HSE06 (partly with r2SCAN force constants) + T-matrix and Boltzmann transport run on bixbyite In2O3 (Ia-3), K on In's site, S6-symmetric In site, charge -2, no free-carrier scattering, 1e20 defects/cm³ (remark: the same calculation in r2SCAN missed its lab check on dopants that give free carriers; the defect's scattering is probably a little low) finished: lattice thermal conductivity at 200 K = 18.3 W/(m K), lattice thermal conductivity at 400 K = 8.52 W/(m K), lattice thermal conductivity at 600 K = 5.86 W/(m K)
HSE06 (partly with r2SCAN force constants) + T-matrix and Boltzmann transport run on germanium (Ge), Zr on a lattice site, 1 x 10^20 uncharged defects per cm³, zirconium relaxed away from the ideal site (remark: the same calculation in r2SCAN missed its lab check; from a small supercell, whose images affect the defect strongly) finished: lattice thermal conductivity at 200 K = 41.3 W/(m K), lattice thermal conductivity at 400 K = 25.0 W/(m K), lattice thermal conductivity at 600 K = 18.4 W/(m K)
r2SCAN + T-matrix and Boltzmann transport run on aluminum nitride (AlN), Hf-on-Al substitution, defect charge +1, conc. 1E20 cm-3, w/o free-carrier scattering, directional avg. (remark: this method missed its lab check on dopants that give free carriers; the defect's scattering is probably a little low) finished: lattice thermal conductivity at 200 K = 143 W/(m K), lattice thermal conductivity at 400 K = 93.9 W/(m K), lattice thermal conductivity at 600 K = 69.6 W/(m K)
HSE06 (partly with r2SCAN force constants) + T-matrix and Boltzmann transport run on gallium nitride (GaN), F-on-N substitution, defect charge +2, conc. 1E20 cm-3, w/o free-carrier scattering, directional avg. (remark: the same calculation in r2SCAN missed its lab check on dopants that give free carriers; the defect's scattering is probably a little low) finished: lattice thermal conductivity at 200 K = 182 W/(m K), lattice thermal conductivity at 400 K = 90.0 W/(m K), lattice thermal conductivity at 600 K = 63.0 W/(m K)
HSE06 (partly with r2SCAN force constants) + T-matrix and Boltzmann transport run on 4H-SiC (P63mc), B on Si's site, 4H polytype, hexagonal (h) Si site, charge -1, no free-carrier scattering, 1e20 defects/cm³, averaged over directions (remark: the same calculation in r2SCAN missed its lab check on dopants that give free carriers; the defect's scattering is probably a little low) finished: lattice thermal conductivity at 200 K = 786 W/(m K), lattice thermal conductivity at 400 K = 259 W/(m K), lattice thermal conductivity at 600 K = 156 W/(m K)
PBEsol (partly with r2SCAN force constants) + T-matrix and Boltzmann transport run on gallium arsenide (GaAs), interstitial B, charge state +1, free-carrier scattering neglected, defect concentration 1 × 10²⁰ cm⁻³ (remark: the same calculation in r2SCAN missed its lab check on dopants that give free carriers; the defect's scattering is probably a little low; from a small supercell, whose images affect the defect strongly) finished: lattice thermal conductivity at 200 K = 26.3 W/(m K), lattice thermal conductivity at 400 K = 14.9 W/(m K), lattice thermal conductivity at 600 K = 10.5 W/(m K)
HSE06 (partly with r2SCAN force constants) + T-matrix and Boltzmann transport run on gallium phosphide (GaP), Sn-on-P substitution, charge state -1, free-carrier scattering neglected, defect concentration 1 × 10²⁰ cm⁻³ (remark: the same calculation in r2SCAN missed its lab check on dopants that give free carriers; the defect's scattering is probably a little low) finished: lattice thermal conductivity at 200 K = 59.3 W/(m K), lattice thermal conductivity at 400 K = 32.2 W/(m K), lattice thermal conductivity at 600 K = 22.8 W/(m K)
HSE06 (partly with r2SCAN force constants) + T-matrix and Boltzmann transport run on α-Al2O3 (R-3c), Li on Al's site, charge -2, no free-carrier scattering, 1e20 defects/cm³, averaged over directions (remark: the same calculation in r2SCAN missed its lab check on dopants that give free carriers; the defect's scattering is probably a little low) finished: lattice thermal conductivity at 200 K = 61.0 W/(m K), lattice thermal conductivity at 400 K = 23.7 W/(m K), lattice thermal conductivity at 600 K = 15.4 W/(m K)
PBEsol (partly with r2SCAN force constants) + T-matrix and Boltzmann transport run on rhombohedral indium gallium zinc oxide (ZnInGaO4) (R3m), As-on-Ga substitution, orientationally averaged, ordered configuration, 1×10²⁰ cm⁻³ defects in the +2 charge state, without scattering by free carriers (remark: the same calculation in r2SCAN missed its lab check on dopants that give free carriers; the defect's scattering is probably a little low; the real, disordered material conducts heat much less well) finished: lattice thermal conductivity at 200 K = 34.9 W/(m K), lattice thermal conductivity at 400 K = 15.0 W/(m K), lattice thermal conductivity at 600 K = 9.52 W/(m K)
r2SCAN + T-matrix and Boltzmann transport run on rutile tin dioxide, N-on-O substitution, defect charge -1, conc. 1E20 cm-3, w/o free-carrier scattering, directional avg. (remark: this method missed its lab check on dopants that give free carriers; the defect's scattering is probably a little low) finished: lattice thermal conductivity at 200 K = 73.2 W/(m K), lattice thermal conductivity at 400 K = 31.8 W/(m K), lattice thermal conductivity at 600 K = 20.2 W/(m K)
PBEsol (partly with r2SCAN force constants) + T-matrix and Boltzmann transport run on silicon (Si), Te on a lattice site, charge state +1, 1 unpaired electron, free-carrier scattering neglected, defect concentration 1 × 10²⁰ cm⁻³ (remark: the same calculation in r2SCAN missed its lab check on dopants that give free carriers; leaves out scattering by the defect's spin or reorientation; from a small supercell, whose images affect the defect strongly; sensitive to a small gap between the defect's levels) finished: lattice thermal conductivity at 200 K = 74.0 W/(m K), lattice thermal conductivity at 400 K = 43.0 W/(m K), lattice thermal conductivity at 600 K = 30.9 W/(m K)
PBEsol (partly with r2SCAN force constants) + T-matrix and Boltzmann transport run on β-silicon nitride, interstitial Zn, defect charge +2, conc. 1E20 cm-3, w/o free-carrier scattering, directional avg. (remark: the same calculation in r2SCAN missed its lab check on dopants that give free carriers; the defect's scattering is probably a little low; this method makes the pure crystal's conductivity far too high; rough, as an atom is too loosely held to be harmonic) finished: lattice thermal conductivity at 200 K = 155 W/(m K), lattice thermal conductivity at 400 K = 78.8 W/(m K), lattice thermal conductivity at 600 K = 52.2 W/(m K)
HSE06 (partly with r2SCAN force constants) + T-matrix and Boltzmann transport run on monoclinic hafnium oxide (P21/c), W-on-Hf substitution, defect charge +2, conc. 1E20 cm-3, w/o free-carrier scattering, directional avg. (remark: the same calculation in r2SCAN missed its lab check on dopants that give free carriers; the defect's scattering is probably a little low; the change in the bonds probably reaches beyond the atoms calculated; the host's anharmonic force constants fit less well than usual) finished: lattice thermal conductivity at 200 K = 18.7 W/(m K), lattice thermal conductivity at 400 K = 8.95 W/(m K), lattice thermal conductivity at 600 K = 6.10 W/(m K)
HSE06 (partly with r2SCAN force constants) + T-matrix and Boltzmann transport run on indium phosphide (InP), O-on-P substitution, charge state +1, free-carrier scattering neglected, defect concentration 1 × 10²⁰ cm⁻³ (remark: the same calculation in r2SCAN missed its lab check on dopants that give free carriers; the defect's scattering is probably a little low; the change in the bonds probably reaches beyond the atoms calculated) finished: lattice thermal conductivity at 200 K = 66.6 W/(m K), lattice thermal conductivity at 400 K = 34.1 W/(m K), lattice thermal conductivity at 600 K = 22.1 W/(m K)
PBEsol (partly with r2SCAN force constants) + T-matrix and Boltzmann transport run on indium arsenide (InAs), Ta-on-In substitution, charge state +2, free-carrier scattering neglected, defect concentration 1 × 10²⁰ cm⁻³ (remark: the same calculation in r2SCAN missed its lab check on dopants that give free carriers; the defect's scattering is probably a little low; the change in the bonds probably reaches beyond the atoms calculated; from a small supercell, whose images affect the defect strongly; the host's gap nearly or wholly closes in this functional) finished: lattice thermal conductivity at 200 K = 15.3 W/(m K), lattice thermal conductivity at 400 K = 8.67 W/(m K), lattice thermal conductivity at 600 K = 5.96 W/(m K)
r2SCAN + T-matrix and Boltzmann transport run on rutile GeO2 (P42/mnm), S on O's site, neutral, 1e20 defects/cm³, averaged over directions (remark: this method missed its lab check) finished: lattice thermal conductivity at 200 K = 65.3 W/(m K), lattice thermal conductivity at 400 K = 30.9 W/(m K), lattice thermal conductivity at 600 K = 20.4 W/(m K)
PBEsol (partly with r2SCAN force constants) + T-matrix and Boltzmann transport run on C (Fd-3m), Sc on C's site, charge -1, no free-carrier scattering, 1e20 defects/cm³ (remark: the same calculation in r2SCAN missed its lab check on dopants that give free carriers; may not be converged in the phonon mesh; from a small supercell, whose images affect the defect strongly) finished: lattice thermal conductivity at 200 K = 621 W/(m K), lattice thermal conductivity at 400 K = 430 W/(m K), lattice thermal conductivity at 600 K = 384 W/(m K)
r2SCAN + T-matrix and Boltzmann transport run on β-gallium oxide, As-on-O substitution, threefold-coordinated O site with two tetrahedral Ga neighbors, -1 charge state, As displaced off-site, free-carrier scattering neglected, defect concentration 1×10²⁰ cm⁻³, directionally averaged (remark: this method missed its lab check on dopants that give free carriers; the defect's scattering is probably a little low) finished: lattice thermal conductivity at 200 K = 20.2 W/(m K), lattice thermal conductivity at 400 K = 10.6 W/(m K), lattice thermal conductivity at 600 K = 7.37 W/(m K)
HSE06 (partly with r2SCAN force constants) + T-matrix and Boltzmann transport run on magnesium oxide (MgO), magnesium vacancies, charge state -2, free-carrier scattering neglected, defect concentration 1 × 10²⁰ cm⁻³ (remark: the same calculation in r2SCAN missed its lab check on dopants that give free carriers; the defect's scattering is probably a little low; the change in the bonds probably reaches beyond the atoms calculated; a lower structure may have been missed; this charge state may not be the stable one) finished: lattice thermal conductivity at 200 K = 64.2 W/(m K), lattice thermal conductivity at 400 K = 32.5 W/(m K), lattice thermal conductivity at 600 K = 21.4 W/(m K)
HSE06 (partly with r2SCAN force constants) + T-matrix and Boltzmann transport run on cubic boron arsenide, interstitial P, charge state -1, free-carrier scattering neglected, defect concentration 1 × 10²⁰ cm⁻³ (remark: the same calculation in r2SCAN missed its lab check on dopants that give free carriers; from a small supercell, whose images affect the defect strongly) finished: lattice thermal conductivity at 200 K = 198 W/(m K), lattice thermal conductivity at 400 K = 112 W/(m K), lattice thermal conductivity at 600 K = 87.8 W/(m K)
PBEsol (partly with r2SCAN force constants) + T-matrix and Boltzmann transport run on aluminum arsenide (AlAs), Zr-on-Al substitution, charge state +1, free-carrier scattering neglected, defect concentration 1 × 10²⁰ cm⁻³ (remark: the same calculation in r2SCAN missed its lab check on dopants that give free carriers; the defect's scattering is probably a little low) finished: lattice thermal conductivity at 200 K = 35.3 W/(m K), lattice thermal conductivity at 400 K = 20.9 W/(m K), lattice thermal conductivity at 600 K = 15.0 W/(m K)
PBEsol (partly with r2SCAN force constants) + T-matrix and Boltzmann transport run on cubic boron nitride (BN) (F-43m), interstitial P, charge state +1, free-carrier scattering neglected, defect concentration 1 × 10²⁰ cm⁻³ (remark: the same calculation in r2SCAN missed its lab check on dopants that give free carriers; the defect's scattering is probably a little low) finished: lattice thermal conductivity at 200 K = 359 W/(m K), lattice thermal conductivity at 400 K = 224 W/(m K), lattice thermal conductivity at 600 K = 200 W/(m K)
HSE06 (partly with r2SCAN force constants) + T-matrix and Boltzmann transport run on zincblende Ge0.5Si0.5 (F-43m), Mn-on-Si substitution, ordered structure, neutral charge state, 3 unpaired electrons, defect concentration 1×10²⁰ cm⁻³ (remark: the same calculation in r2SCAN missed its lab check; leaves out scattering by the defect's spin or reorientation; rough, as its electronic state depends on the k-points; the real, disordered material conducts heat much less well) finished: lattice thermal conductivity at 200 K = 40.2 W/(m K), lattice thermal conductivity at 400 K = 26.2 W/(m K), lattice thermal conductivity at 600 K = 20.8 W/(m K)